Calculated properties

lithium vanadium iodide LiVI3 (space group #161) by a test of r²SCAN+rVV10's magnetic order (no splitting calculated) → mean altermagnetic spin-splitting energy calculated with the HSE06 hybrid functional 0.000 eV
strontium iron nitride Sr8Fe3N8 (space group #12) by DFT (PBE) → magnetization M 0.00 μ_B/atom
barium palladium fluoride BaPdF4 (space group #140) by DFT (r2SCAN) → cell volume per atom 17.3 Å^3/atom
cesium lithium silver chloride Cs2LiAgCl4 (space group #122) by DFT (r2SCAN) → magnetization M 0.00 μ_B/atom
cesium lanthanum cadmium sulfide CsLaCd2S4 (space group #166) by r²SCAN+rVV10 → ΔHf -1.45 eV atom⁻¹
Ba2LaFe3O9 (space group P-3m1) by DFT (r2SCAN) → mass density 6.62 g/cm3, energy above the lowest-energy combination of other phases 22 meV atom⁻¹, E_coh 5.59 eV atom⁻¹
potassium chromium telluride KCr2Te2 (space group #139) by DFT (PBE) → ΔHf -0.30 eV atom⁻¹
hafnium tantalum telluride HfTaTe4 (space group #12) by r²SCAN+rVV10 → mass density 8.34 g/cm3, energy above the lowest-energy combination of other phases 21 meV atom⁻¹, E_coh 4.86 eV atom⁻¹, Fermi-level density of states 0.29 per eV per atom
Pb2(BO3)I (space group #150) by DFT (PBE) → cell volume per atom 23.6 Å^3/atom
zinc aluminum fluoride ZnAlF5 (space group #71) by r²SCAN0 → ΔHf -3.42 eV atom⁻¹
Co3As2O6 (space group #217), element: Co by PBEsol+U+V → mean Hubbard parameter U from linear-response calculations 7.80 eV, mean extended Hubbard parameter V for metal–ligand pairs (linear response) 1.22 eV, d character of the VBM (PBEsol+U+V) 10 %
calcium tin phosphide CaSnP2 (space group #122) by hybrid DFT (HSE06) → theoretical Eg (direct) 2.10 eV